Computed values

[HSEsol] Al4Ru5Nb (space group P4/mmm): computed Eg = 0.00 eV
[r²SCAN] CuBa2O3 (space group Immm), -1.2% strain applied along the [010] axis: computed Eg = 0.00 eV
[LDA] TaSn3Te8 (space group P-3m1): computed Eg = 0.00 eV
[LAK] Bi6Sn3SbAs2 (space group C2/m): computed Eg = 0.00 eV